Simulation summary

1. bilayer of WSSe (S-W-Se from the bottom) over WSSe (Se-W-S from the bottom) along the sliding path from AbA BcB to AbA CaC, εxx = εyy = +2%, atomic planes listed from the bottom, A/B/C for anions and a/b/c for cations: r2SCAN+rVV10 (remark: not checked against measurements) γDW (shear, Frenkel-Kontorova) 0.932 eV/nm, formation energy of a tensile domain wall within the FK model 1.485 eV/nm, domain wall (DW) width (tensile type, Frenkel-Kontorova estimate) 6.42 nm